formula, symmetry, system, expt., method, remark, result
cubic F3MgNa, -, -, -, DFT-r2SCAN, -, net magnetization 0.00 μB/atom
Na2MgP, P4/nmm, pair: Mg Na, -, a learned potential, -, "minimum MLIP antisite pair formation energy (cells relaxed with the MLIP, not with DFT) 0.92 eV; MLIP energy of the most stable alternative ordering relative to the crystal (smallest cells, or any cell if clearly below the crystal, relaxed with the MLIP but not DFT) 91 meV per atom"
LiSiZn, "P-6m2, hexagonal", -, -, r²SCAN+rVV10, -, E_hull (compound itself excluded from the hull) 16 meV per atom; DOS at EF 0.14 per eV per atom
Cl3N, "P6_3, hexagonal", -, -, optB86b-vdW, -, V/N 23.1 A^3/atom
Ag2Be15Ca2, "R-3m, rhombohedral", -, -, DFT-r2SCAN, -, calculated bandgap energy 0.00 eV
AlCl3, "C2/m, monoclinic", -, "density = 2.44 g/cm³ (D015), cohesive energy = 1395.6 kJ/mol (298 K, enthalpy of atomisation at 298.15 K)", r²SCAN+rVV10, -, D_calc 2.52 g/cc; E_hull (compound itself excluded from the hull) -530 meV per atom; cohesive energy Ec 3.76 eV/atom
K2PdH3, Cmcm, -, -, r²SCAN+rVV10, -, net magnetization 0.00 μB/atom
COs7Tc2, "P6_3/mmc, hexagonal", -, -, DFT-r2SCAN, -, net magnetization 0.00 μB/atom
SnSrTl2, "P4/mmm, tetragonal", -, -, "r²SCAN, for the best-conducting or the mean polarisation", -, lowest plasmon energy (best-conducting or mean polarization) 10.87 eV
Mg2O12Re2W, "Pbcn, orthorhombic", -, -, DFT-r2SCAN, -, net magnetization 0.00 μB/atom
S2SmTl, "R-3m, rhombohedral", -, -, DD-RSH-CAM, 4f levels left out, "calculated smallest vertical gap relative to the band gap Eg, both from DD-RSH-CAM 0.87 eV"
GeSeTe3Zr, "Pnma, orthorhombic", -, -, r²SCAN+rVV10, -, E_f -0.67 eV/atom
Br5I2LaRa2, "P2_1/m, monoclinic", -, -, r²SCAN+rVV10, -, lowest optical phonon frequency 24 cm^-1; maximum vibrational wavenumber 155 cm^-1
hexagonal BaO3Ti, -, spin polarisation off, BaO3Ti (P4mm): formation enthalpy = -3.424 eV/atom, r²SCAN+rVV10, -, E_f -3.48 eV/atom
RbSbTeO6, P312, temperature: 300, -, "Boltzmann equation in PET-MAD, on a structure that the potential relaxed and DFT didn't", -, "mean phonon thermal conductivity κph at room temperature from the Peierls-Boltzmann equation with a learned interatomic potential 6.60 W m-1 K-1; κL along the highest-κL direction (BTE, MLIP, 300 K) 9.24 W m-1 K-1; phonon thermal conductivity κph in the direction where it is lowest, from the Boltzmann equation with an ML potential at room temperature 1.32 W m-1 K-1; κL anisotropy (max/min) at room temperature from the phonon BTE with an ML potential 7.01; isotropic average of κl at room temperature in the absence of isotopic disorder (MLFF-based Boltzmann transport calculation) 6.71 W m-1 K-1; average phonon linewidth as a percentage of frequency at room temperature from a BTE calculation with a machine learning potential (MLP) 1.0 %"
GaNb4ScSi3, "Pc, monoclinic", -, -, DFT-r2SCAN, -, V/N 16.5 A^3/atom
Al2Mg2Sr, "I4/mmm, tetragonal", -, -, DFT-PBEsol, -, E_f -0.01 eV/atom
Ca3NNa, "P6_3/mmc, hexagonal", -, -, DFT-PBEsol, -, line resistivity at 8 nm linewidth and 300 K (square cross-section) 25.9 μΩ·cm
GaO3Rh, "Pna2_1, orthorhombic", -, -, DFT-r2SCAN, -, net magnetization 0.00 μB/atom
KAlSe2, I4/mcm, -, -, DFT-r2SCAN, -, calculated bandgap energy 3.62 eV
BaIrIn2Pb2, Pmma, -, -, DFT-r2SCAN, -, hyperbolic bandwidth 0.00 eV; metric chroma (C*) 3; L* colour parameter 80; a* -1; b* (yellowness/blueness) 3; plasma energy (minimum over polarisation directions) 2.17 eV
Cl2PSc2, "P-3m1, trigonal", -, -, "phonons alone in PBEsol, at 300 K", -, electronic mean free path ℓ at room temperature 10.2 nm
AuMg2Na, "Fm-3m, cubic", -, -, DFT-r2SCAN, -, majority-minus-minority spin polarisation of the current 0.0 %
LaSn, "Cmcm, orthorhombic", -, -, r²SCAN+rVV10, -, D_calc 6.72 g/cc; E_hull (compound itself excluded from the hull) -24 meV per atom; cohesive energy Ec 4.79 eV/atom; DOS at EF 0.71 per eV per atom